At the MACE-MPA-0 (machine-learned potential) level, Nb10CrRe (I4/mmm) shows a ΔHf of -0.05 eV/atom. According to PBEsol+SOC, Li2RaSnSe4 (I-42m) (remark: doubtful: it includes the strain energy of another functional's geometry) has a ΔHf of -1.14 eV/atom. At the PET-OMAD-S (machine-learned potential) level, BaBi (P-6m2) shows a ΔHf of -0.87 eV/atom. At the PET-OMAD-S (machine-learned potential) level, RhAl7 (P4/mmm) shows a ΔHf of -0.23 eV/atom. According to vdW-DF, HfS₂ (Pca2₁) has a ΔHf of -1.68 eV/atom. According to r2SCAN+D4, AgAlO₂ (I-42d) has a ΔHf of -2.17 eV/atom. According to PBEsol, MgZn₃Se₃Te (P3m1) has a ΔHf of -0.71 eV/atom. According to HSE06, TiTaW₄ (Cmmm) has a ΔHf of -0.07 eV/atom. According to RPA@r2SCAN, HfSH₂ (R3m) has a ΔHf of -0.98 eV/atom. According to PBEsol, chalcopyrite CdGeP2 (I-42d) has a ΔHf of -0.10 eV/atom. Experiment gives it a formation enthalpy of -0.252 eV/atom. According to r2SCAN+rVV10, Ta2Nb2C3 (R3m) has a ΔHf of -0.68 eV/atom. According to r²SCAN, ZnSn₄Se₅ (I4) (remark: doubtful: it includes the strain energy of another functional's geometry) has a ΔHf of -0.41 eV/atom. According to LDA, Hf₃Zn₂Sn (P4/mmm) has a ΔHf of -0.23 eV/atom. At the HSE06 level, Mg₆S₂Te₃Se (P1) shows a ΔHf of -1.24 eV/atom. According to PBEsol, YScSb₂ (R-3m) has a ΔHf of -1.09 eV/atom. At the HSE06+D3(BJ) level, Ca₂CdIBr₅ (Cm) shows a ΔHf of -1.99 eV/atom. According to r²SCAN, BaSr3Li4Sb4 (C2/m) has a ΔHf of -1.13 eV/atom. According to PET-MAD-S 1.6 (machine-learned potential), Zn₂GeSiN₄ (I-4) has a ΔHf of -0.68 eV/atom. At the r2SCAN+SOC level, BaZn4Si3 (P4/mmm) shows a ΔHf of -0.19 eV/atom. According to r2SCAN+D4, BaAs₂O₄ (R-3m) has a ΔHf of -1.61 eV/atom. According to PET-OMat-S (machine-learned potential), In₂GaPAs₂ (P3m1) has a ΔHf of -0.25 eV/atom. At the PET-MAD-S 1.6+D3(BJ) (machine-learned potential) level, Zn7S2Se3Te2 (R3m) shows a ΔHf of -0.79 eV/atom. According to r2SCAN+rVV10, Pd2Cu3 (C2/m) has a ΔHf of -0.11 eV/atom. According to HSE06, CaMn₂P₂ (P-3m1) (remark: doubtful: it relaxed to a cell whose proportions differ from the given one's by over 8%) has a ΔHf of -0.87 eV/atom. At the r²SCAN level, Sc₂O₂S (P6₃/mmc) shows a ΔHf of -3.36 eV/atom. Measurements on it find a formation enthalpy of -1828 kJ/mol, or -3.789 eV/atom (hexagonal, 298 K). According to WC, BaAg₂Sn (R-3m) has a ΔHf of -0.34 eV/atom. According to PBEsol, Zr4TiGa (P4/mmm) has a ΔHf of -0.16 eV/atom. According to PET-OMat-S (machine-learned potential), MgZn₂P₂ (P-3m1) has a ΔHf of -0.38 eV/atom. At the PET-MAD-S 1.6 (machine-learned potential) level, Au₂TeS (Cmc2₁) shows a ΔHf of 0.07 eV/atom. According to SevenNet-0 (machine-learned potential), Zr₂ZnAl (Pmmm) has a ΔHf of -0.37 eV/atom. At the HSE06 level, CdSiN₂ (I-42d) shows a ΔHf of -0.61 eV/atom. At the SevenNet-l3i5 (machine-learned potential) level, NaLiSe2 (P-6m2) shows a ΔHf of -0.86 eV/atom.